DFT results

Calculations on a neutral Ge vacancy (site 2 of 2) in Ge3SiO8 (Immm) (36-atom cell, from the pure elements) with DFT (PBE) yield a defect formation enthalpy ΔH_f of 10.77 eV.